Relaxed structures from a DFT study of a free-standing (010) film of 8 cation layers cut from polar orthorhombic (Pca21) HfO2; polar axis c, with 2 H2O taken up on each face per 26 Å² cell

They can include metastable forms, forms that only their symmetry keeps from distorting, and reference structures, such as a clean host or a free molecule. Many lattices were held, and may come from another functional. Learned potentials proposed many of the starting structures, and made any amorphous part.

A film (8 H, 16 Hf and 36 O atoms), relaxed in r2SCAN+rVV10:
60
Lattice="5.0381 0 0 0 5.2247 0 0 0 35.4" pbc="T T F"
H 2.615 3.621 6.979
H 0.096 4.182 6.979
H 3.277 0.461 7.211
H 0.757 2.116 7.211
O 3.485 3.254 7.222
O 0.966 4.55 7.222
O 3.144 0.631 8.148
O 0.625 1.947 8.148
Hf 1.23 0.121 9.027
Hf 3.749 2.457 9.027
O 2.498 3.948 9.972
O 5.017 3.854 9.972
O 5.006 1.243 10.388
O 2.486 1.334 10.388
Hf 1.237 2.758 11.342
Hf 3.756 5.045 11.342
O 3.082 3.275 12.314
O 0.563 4.527 12.315
O 3.084 0.664 13.059
O 0.565 1.913 13.059
Hf 1.243 0.154 14.03
Hf 3.762 2.425 14.03
O 5.023 3.827 14.987
O 2.503 3.977 14.987
O 5.022 1.214 15.4
O 2.503 1.365 15.4
Hf 1.243 2.767 16.357
Hf 3.762 5.036 16.357
O 3.079 3.279 17.333
O 0.56 4.523 17.334
O 3.079 0.667 18.067
O 0.56 1.911 18.067
Hf 1.244 0.155 19.043
Hf 3.763 2.424 19.043
O 5.022 3.826 20
O 2.503 3.977 20
O 5.023 1.215 20.413
O 2.504 1.364 20.413
Hf 1.243 2.767 21.37
Hf 3.763 5.037 21.37
O 3.085 3.277 22.341
O 0.566 4.526 22.342
O 3.083 0.664 23.086
O 0.564 1.915 23.085
Hf 1.239 0.147 24.058
Hf 3.758 2.433 24.058
O 2.488 3.947 25.012
O 5.007 3.857 25.012
O 5.018 1.243 25.428
O 2.499 1.337 25.428
Hf 1.232 2.735 26.373
Hf 3.751 5.07 26.373
O 3.146 3.244 27.252
O 0.627 4.561 27.251
O 3.486 0.643 28.178
O 0.967 1.938 28.178
H 3.277 3.077 28.19
H 0.761 4.734 28.187
H 2.617 1.011 28.42
H 0.096 1.571 28.421

A film (8 H, 16 Hf and 36 O atoms), relaxed in r2SCAN+rVV10:
60
Lattice="5.0381 0 0 0 5.2247 0 0 0 35.5" pbc="T T F"
H 2.612 3.645 6.984
H 0.094 4.204 6.984
H 3.274 0.486 7.212
H 0.754 2.138 7.212
O 3.483 3.278 7.226
O 0.964 4.571 7.226
O 3.142 0.655 8.15
O 0.622 1.969 8.149
Hf 1.229 0.145 9.03
Hf 3.748 2.48 9.03
O 5.016 3.877 9.976
O 2.497 3.973 9.976
O 5.004 1.266 10.391
O 2.485 1.359 10.391
Hf 1.236 2.782 11.346
Hf 3.755 5.068 11.346
O 3.078 3.299 12.32
O 0.559 4.55 12.32
O 3.08 0.688 13.062
O 0.561 1.936 13.062
Hf 1.24 0.176 14.035
Hf 3.759 2.447 14.034
O 5.019 3.848 14.994
O 2.5 3.999 14.994
O 5.019 1.235 15.405
O 2.499 1.388 15.405
Hf 1.24 2.789 16.364
Hf 3.759 5.059 16.364
O 3.074 3.303 17.342
O 0.555 4.545 17.341
O 3.073 0.691 18.073
O 0.554 1.933 18.073
Hf 1.239 0.177 19.051
Hf 3.758 2.446 19.051
O 5.018 3.848 20.01
O 2.499 4 20.01
O 5.018 1.236 20.421
O 2.499 1.387 20.422
Hf 1.239 2.789 21.38
Hf 3.758 5.06 21.38
O 3.081 3.3 22.351
O 0.562 4.549 22.351
O 3.079 0.685 23.096
O 0.559 1.938 23.096
Hf 1.234 0.168 24.068
Hf 3.754 2.456 24.068
O 5 3.886 25.025
O 2.481 3.963 25.025
O 5.014 1.267 25.437
O 2.495 1.358 25.437
Hf 1.236 2.755 26.384
Hf 3.755 5.094 26.383
O 3.174 3.259 27.252
O 0.655 4.589 27.251
O 3.41 0.637 28.196
O 0.892 1.986 28.196
H 3.319 3.108 28.189
H 0.801 4.743 28.188
H 4.194 1.121 28.516
H 1.676 1.503 28.516

A film (8 H, 16 Hf and 36 O atoms), relaxed in r2SCAN+rVV10:
60
Lattice="5.0381 0 0 0 5.2247 0 0 0 35.7" pbc="T T F"
H 4.35 3.577 7.025
H 1.831 4.258 7.026
O 3.538 3.49 7.546
O 1.019 4.346 7.546
H 0.932 2.703 7.853
H 3.451 5.133 7.853
O 3.122 0.691 8.36
O 0.603 1.919 8.36
Hf 1.252 0.167 9.274
Hf 3.771 2.444 9.274
O 5.022 3.874 10.206
O 2.503 3.961 10.205
O 2.454 1.345 10.652
O 4.973 1.265 10.652
Hf 1.225 2.782 11.589
Hf 3.744 5.053 11.589
O 3.07 3.289 12.561
O 0.551 4.547 12.561
O 3.078 0.677 13.308
O 0.559 1.933 13.308
Hf 1.235 0.172 14.277
Hf 3.754 2.439 14.278
O 5.014 3.843 15.236
O 2.495 3.993 15.236
O 5.014 1.229 15.648
O 2.495 1.381 15.648
Hf 1.235 2.784 16.606
Hf 3.754 5.052 16.606
O 3.069 3.296 17.585
O 0.55 4.539 17.585
O 3.07 0.684 18.316
O 0.551 1.926 18.315
Hf 1.236 0.171 19.294
Hf 3.755 2.44 19.294
O 5.016 3.841 20.254
O 2.496 3.994 20.253
O 5.016 1.23 20.664
O 2.497 1.381 20.664
Hf 1.237 2.782 21.624
Hf 3.756 5.053 21.624
O 3.077 3.294 22.596
O 0.558 4.542 22.596
O 3.075 0.68 23.339
O 0.556 1.93 23.339
Hf 1.232 0.162 24.312
Hf 3.751 2.448 24.312
O 5.001 3.872 25.268
O 2.481 3.964 25.267
O 5.012 1.258 25.683
O 2.493 1.353 25.683
Hf 1.226 2.75 26.628
Hf 3.745 5.085 26.628
O 3.138 3.261 27.509
O 0.619 4.574 27.509
O 3.48 0.659 28.432
O 0.961 1.952 28.432
H 3.27 3.092 28.446
H 0.751 4.743 28.447
H 2.609 1.026 28.675
H 0.091 1.585 28.675
